According to SevenNet-0 (machine-learned potential), Mg2HfTaN4 [P2/m] has a volume of 11.0 Å³ per atom.
At the HSEsol level, PtNi5 [P-6m2] (-0.75% biaxial strain in the (0001) plane) shows a density of states within about 0.2 eV of the Fermi level of 0.323 states/eV per atom, a spin polarisation near the Fermi level of -30.91 % and a largest spin moment on one atom of 1.112 μB.
At the DFT-HSE06 level, TiPtAl5 [P4/mmm] shows a density of states within about 0.2 eV of the Fermi level of 0.314 states/eV per atom.
At the DFT-PBEsol level, Mg4ZnS2Se3 [Imm2] (-1.5% equibiaxial strain in (001)) shows a static permittivity of 7.5.
At the DFT-r2SCAN level, Sr2MgAs2 [Cmc21] shows a volume of 28.9 Å³ per atom.
At the BLYP level, ordered Sc0.5In0.5N [R-3m] (pressure: 15 GPa) shows a volume of 11.7 Å³ per atom.
According to HSE06+D3, Li2YScI8 [C2/m] has a density of 4.352 g/cm³, a mean distance to the nearest neighbour of 2.913 Å, a lattice constant a of 14.67 Å, a lattice constant b of 8.498 Å, a lattice constant c of 8.721 Å and a β of the conventional cell of 125.3 °.
At the DFT-r2SCAN level, ScTi2N [Cmmm] shows a density of states within about 0.2 eV of the Fermi level of 0.830 states/eV per atom, a mean Fermi velocity of 2.665 10⁵ m/s, a Drude plasma energy (mean over directions) of 3.712 eV and a resistivity times mean free path, ρλ (mean over directions) of 11.44 10⁻¹⁶ Ω m².
According to DFT-r2SCAN, Ag2In2Se3S [Pm] (remark: without LO-TO splitting) has a top optical phonon of 342 cm⁻¹.
According to DFT-HSE06, HfGe2TiO8 [Cmm2] has a calculated smallest direct gap of 3.581 eV.
According to r²SCAN+SOC, In3AuP4 [I-42m] has a volume of 24.5 Å³ per atom.
According to mTASK, ZrAuAl [F-43m] has a mean electron mass of 0.42 electron masses.
According to PET-MAD-S 1.6 (machine-learned potential), chalcopyrite CuBSe2 (+3% strain along the [110] axis, no transverse cell relaxation) has an energy relative to the unstrained cell of 7.569 meV/atom and a uniaxial stress, positive in tension of 4.612 GPa.
According to DFT-HSE06, In2C [P63/mmc] has a volume of 18.7 Å³ per atom.
According to DFT-HSE06, RbPN2 [Fd-3m] has a volume of 13.0 Å³ per atom.
At the DFT-HSE06 level, SrCa2F6 [P-31m] (+1.6% equibiaxial strain in (0001)) shows a lattice constant a of 6.046 Å, a lattice constant c of 4.871 Å, a density of 3.034 g/cm³, a mean distance to the nearest neighbour of 2.295 Å, a shortest distance from F to its first shell of neighbours of 2.274 Å and a longest distance from F to its first shell of neighbours of 2.464 Å.
At the CAM-B3LYP level, ordered Mg0.75Zn0.25O [P-6m2] shows a calculated band gap of 7.31 eV.
At the DFT-HSE06 level, BaCd2 [P6/mmm] (remark: doubtful: it relaxed to a cell whose proportions differ from the given one's by over 8%) shows an elastic constant C13 of 18.72 GPa, an elastic constant C33 of 19.18 GPa, an elastic constant C44 of 6.73 GPa, a Poisson's ratio (Hill average) of 0.343, a longitudinal speed of sound in a polycrystal of 2.404 km/s and a transverse speed of sound in a polycrystal of 1.175 km/s.
At the DFT-PBEsol level, MnSi4 [I4/mmm] shows a volume of 14.3 Å³ per atom.
At the PBEsol+D3 level, Sr4SbBiO [I4mm] shows a volume of 29.7 Å³ per atom.
At the PET-OMAD-S+D3(BJ) (machine-learned potential) level, 1T-hafnium disulphide (pressure: 2 GPa) shows a lowest optical phonon at the zone centre (negative if imaginary) of 162.8 cm⁻¹.
At the DFT-PBEsol level, La6MnZnN2 [I4/mmm] shows a density of 7.034 g/cm³, a mean distance to the nearest neighbour of 2.589 Å, a lattice constant a of 5.354 Å, a lattice constant c of 16.17 Å, a mean distance from Zn to its 8 nearest neighbours of 3.156 Å and a mean distance from Mn to its 8 nearest neighbours of 3.156 Å.
At the DFT-PBEsol level, K2WO2F4 [C2/m] shows a mean electronic relative permittivity of 2.623, a long-wavelength refractive index (mean over directions) of 1.619 and a lowest optical phonon at the zone centre (negative if imaginary) of 16.07 cm⁻¹.
According to CAM-B3LYP, PbYAgS2Se [Cmcm] (cell parameters taken from BaYAgS2Se) has a calculated smallest direct gap of 4.880 eV.